Calculated properties

polar orthorhombic (Pca21) Hf$_{0.75}$Zr$_{0.25}$O$_{2}$ with Sc on 12.5% of the cation sites and compensating vacancies on 3.12% of the O sites, stress-free, one quasi-random Hf21Zr7Sc4O62 cell | HSE06 on r²SCAN+rVV10 geometries (remark: not checked against measurements) | theoretical E$_{g}$ (counting any defect levels): 5.40 eV
tetragonal rutile SnO$_{2}$, C-on-O substitution, net spin 1 μB at charge +5 and 0 μB at charge +4, in a metastable form at charge +4 | HISS (remark: it has rearranged away from the named sites; one charge is never the lowest (negative U); the same atoms are lower as another defect; an unsure charge correction; this method missed its lab check) | (5+/4+) transition level above the valence band: 2.07 eV | (5+/4+) transition level below the conduction band: 1.98 eV
HfZrO4 (Pc), C on O's site next to Ta on Hf's site, polar orthorhombic phase, Hf and Zr in alternate (001) planes, charge 0, spin 1/2, on the O site with 2 Hf and 1 Zr at a mean 2.11 Å, about C1 symmetry, nucleus: O with 1 Hf at 2.05 Å, 1 Ta at 2.11 Å and 1 Zr at 2.19 Å, 2.69 Å from the atom with the most spin | r²SCAN on HSE06 geometries (remark: this charge is never the stable one) | ¹⁷O quadrupole coupling constant: 1.92 MHz | net spin within the atom's Voronoi cell: 0.043 electrons
bare α-Al2O3(0001), reaction Al* + 3 HCl(g) + 2 N2H4(g) → Al vacancy holding 3 H + AlCl3(N2H4)2(g) at a top Al atom (originally bonded to 3 O), 1.37 nm² cell | HSE06-D3(BJ)//r²SCAN+rVV10 (remark: not checked against measurements) | overall reaction energy per atom removed: -4.04 eV